First-principles data

compound, symmetry, functional, result
SrYSi4N7, P63mc, G0W0 from r2SCAN, G0W0 onset of fast impact ionisation for electrons 9.17 eV; theoretical G0W0 band gap used for the impact ionization rates 4.80 eV; G0W0 onset energy for rapid impact ionization by hot holes 14.4 eV; G0W0 quasiparticle lifetime of electrons 15 eV above the conduction band minimum 1.13 fs
Cd2ZnTe2Se, Cmc21, r2SCAN, EPC constant λ at a p-type doping level of 0.05 holes/atom (r2SCAN) 0.196; r2SCAN logarithmically averaged phonon energy ħω_log at a doping of 0.05 holes per atom 7.3 meV; r2SCAN-based critical temperature for superconductivity in anisotropic theory under p-type doping of 0.05 holes per atom 0.0 K; superconducting Tc at 0.05 holes/atom (r2SCAN) 0.0 K